Calculated properties

r2SCAN run on Cu Σ3(110) twist GB containing a monovacancy on the large-volume site finished: ΔE_seg per defect = -0.0948 eV, γ_GB = 1.46 J m-2, excess volume = 0.512 Å, RA product = 0.258 fΩ m²
PET-MAD (a learned potential) run on Σ13(510) grain boundary in Cu, second form, with S in hole 2 and C for its tight atom finished: ΔE_seg per defect = -0.513 eV, γ_GB = 0.533 J m-2, excess volume = 0.882 Å
PET-MAD (a learned potential) run on Σ7(123) copper grain boundary containing an interstitial sulfur impurity at site 1 finished: ΔE_seg per defect = -0.662 eV, γ_GB = 0.481 J m-2, excess volume = 0.863 Å
PET-MAD (a learned potential) run on (10-13) grain boundary in Ru, second form, with C in hole 1 and S for its roomy atom and S for its tight atom finished: ΔE_seg per defect = -0.864 eV, γ_GB = -0.947 J m-2, excess volume = 1.42 Å